Calculated properties

MgO3Zn2 in #36 (ordering with Cmc21 symmetry, 33% of pairs unlike) was studied in PBE, where its unit-cell edge length a equals 3.297 Å, its b lattice parameter equals 17.04 Å, its c lattice constant equals 5.264 Å, its crystallographic density D_x equals 4.561 g/cc and its mean NN distance equals 1.993 Å. Measurements on unstrained V2O5 (Pmmn) find a density of 3.357 g/cm³. V2O5 in P-1 (+3% biaxial strain in the (100) plane) was studied in PBE+D3(BJ), where its unit-cell edge length a equals 4.121 Å, its b lattice parameter equals 6.777 Å, its c lattice constant equals 6.893 Å, its crystallographic density D_x equals 3.244 g/cc, its mean NN distance equals 1.694 Å and its shortest O–X distance (X in the first shell) equals 1.601 Å.